With PET-OMAD-S+D3(BJ) (machine-learned potential), we obtain for Au3SSe3V in No. 160 a K0 of 40 GPa.
With PET-MAD-S 1.6 (machine-learned potential), we obtain for Ag2Ca2F2SeTe in No. 99 a K0 of 60 GPa.